{"formula": "Co3WTi", "sg": "Cc, #9", "xc": "r2SCAN", "N(E) within ~0.2 eV of EF [states/eV per atom]": 0.876}
{"formula": "CuLaO3", "sg": "R-3c, #167", "case": "under uniaxial strain of +2% in the [11-20] direction", "xc": "PBEsol", "R at 589 nm [%]": 44.04, "optical constant n at 589 nm": 1.379, "k at 589 nm": 2.049, "optical constant n at 193 nm": 2.031, "k at 193 nm": 0.695}
{"formula": "Cu2Cr4CN", "sg": "Pmm2, #25", "case": "under uniaxial strain of -0.75% in the [001] direction", "xc": "PBEsol", "calculated bandgap [eV]": 0.0}
{"formula": "AlYIn", "sg": "P-62m, #189", "xc": "mBEEF", "remark": "doubtful: it includes the strain energy of another functional's geometry", "heat of formation [eV/atom]": -0.5}
{"formula": "C8H4As2", "sg": "P21/c, #14", "case": "pressurized to 1.5 GPa", "xc": "r²SCAN+D3(BJ)", "remark": "doubtful: the cell isn't fully relaxed", "volume per atom [Å^3/atom]": 13}
{"formula": "Co4NbGe3", "sg": "I4/mmm, #139", "xc": "r2SCAN", "remark": "doubtful: it relaxed to a cell whose proportions differ from the given one's by over 8%", "N(E) within ~0.2 eV of EF [states/eV per atom]": 0.282, "spin polarisation near the Fermi level [%]": 74.24, "Voigt–Reuss–Hill shear modulus [GPa]": 47.11, "aggregate Young's modulus Y (VRH) [GPa]": 130.2, "stiffness matrix element C11 [GPa]": 258.4, "stiffness matrix element C12 [GPa]": 129.2}
{"formula": "NbPtAg3Pd", "sg": "Pm", "case": "Amm2 order", "xc": "SevenNet-0 (machine-learned potential)", "energy relative to the ordered Pm structure [meV atom⁻¹]": -2.286}
{"formula": "ZnCd3S2Te2", "sg": "Pmm2, #25", "xc": "Stillinger-Weber (force field)", "remark": "without LO-TO splitting", "highest Γ-point phonon frequency [cm^-1]": 409}
{"formula": "BaSbO3", "sg": "C2/m, #12", "case": "ε = +2.25% along [001], all other strain components zero", "xc": "r2SCAN", "strain energy Es [meV atom⁻¹]": 4.902, "uniaxial stress σ (positive in tension) [GPa]": 4.870}
{"formula": "La4Ir3Cu", "sg": "Pmm2", "xc": "optB88-vdW", "N(E) within ~0.2 eV of EF [states/eV per atom]": 0.591}
{"formula": "TaMoSi2C4", "sg": "P3m1", "case": "P3m1 order with 20% unlike pairs", "xc": "optB88-vdW", "N(E) within ~0.4 eV of EF [states/eV per atom]": 0.397}
{"formula": "Mg2Zn2S3Se", "sg": "C2/m", "xc": "SevenNet-0 (machine-learned potential)", "heat of formation [eV/atom]": -0.9}
{"formula": "LuBaTe2F", "sg": "P4/mmm, #123", "xc": "PET-MAD-S 1.6 (machine-learned potential)", "compression modulus [GPa]": 51}
{"formula": "AuCoTi2", "sg": "P4/mmm, #123", "xc": "PBEsol", "remark": "doubtful: it relaxed to a cell whose proportions differ from the given one's by over 8%", "N(E) within ~0.2 eV of EF [states/eV per atom]": 1.250, "average Fermi velocity [10⁵ m/s]": 2.561, "spin polarisation near the Fermi level [%]": 14.57, "largest atomic spin magnetic moment [μB]": 0.448}
{"formula": "PdTiGe", "sg": "P-6m2, #187", "xc": "PET-OMat-S (machine-learned potential)", "remark": "without LO-TO splitting", "highest Γ-point phonon frequency [cm^-1]": 244}
{"formula": "Ni2Fe2Co2Pd", "sg": "Pm", "case": "Pm order with 46% unlike pairs", "xc": "r2SCAN", "N(E) within ~0.4 eV of EF [states/eV per atom]": 0.892, "spin polarisation near the Fermi level [%]": -70.12, "largest atomic spin magnetic moment [μB]": 2.885}